Computed values

With r²SCAN, we obtain for Ag8Zn [I4/mmm] a PDOS(EF) of silver 4d orbitals per eV per atom of Ag of 0.041 and a PDOS(EF) of zinc 3d orbitals per eV per atom of Zn of 0.004.